DFT results

formula & symmetry & method & net magnetic moment [μB/atom] \\
\hline
NaAcS$_{2}$ & R-3m, No. 166 & HSE06 & 0.00 \\
Li$_{4}$Bi$_{2}$O$_{5}$ & Cmcm, No. 63 & r²SCAN & 0.00 \\
ZrOsP & P-62m, No. 189 & r²SCAN & 0.00 \\
thallium carbonate & C2/m, No. 12 & HSE06 & 0.00 \\
MgAgAs & F-43m, No. 216 & r²SCAN & 0.00 \\
LiSrN & P4$_{2}$/mmc, No. 131 & rev-vdW-DF2 & 0.00 \\
monoclinic tantalum ditelluride & C2/m, No. 12 & r²SCAN & 0.00 \\
PbSnI4 & P3m1 & rev-vdW-DF2 & 0.00 \\